Calculated properties

[transition-state theory on PBEsol] single Re adatom on the Al(111) surface (remark: the same calculation in r2SCAN+rVV10 missed its lab check on barriers; the adatom is metastable, as it's lower once it enters or rearranges the surface; functionals disagree on its spin; the prefactor is assumed, and may be tenfold off; only a scale, as the barrier is under 3 kT): per-path rate constant for adatom exchange with a surface atom at 25 °C = 3.5e+11 s⁻¹, per-path rate constant for adatom exchange with a surface atom at 100 °C = 7.8e+11 s⁻¹, per-path rate constant for adatom exchange with a surface atom at 250 °C = 2.1e+12 s⁻¹, per-path rate constant for adatom exchange with a surface atom at 400 °C = 3.9e+12 s⁻¹